Simulation summary

Ag1 F4 In1 (Cmmm) by r2SCAN meta-GGA → volumetric mass density 5.14 g/cm^3
CrTi4Te8 (C2/m) by r²SCAN+rVV10 → volumetric mass density 6.23 g/cm^3
C1 Y2 (Cmcm) by r2SCAN meta-GGA (remark: elastically unstable) → volumetric mass density 4.45 g/cm^3
Sr8Ag2Si (Cm) by r2SCAN meta-GGA → volumetric mass density 3.40 g/cm^3
Ca5 Cu6 O12 (P2/c) by r2SCAN meta-GGA → volumetric mass density 4.58 g/cm^3
Co1 Sn4 (Ccce) by r2SCAN meta-GGA → volumetric mass density 7.92 g/cm^3
La2MgAg3 (P-3m1) by r2SCAN meta-GGA → volumetric mass density 6.91 g/cm^3
β-Co2As2O7 (C2/m) by r²SCAN+U → volumetric mass density 4.80 g/cm^3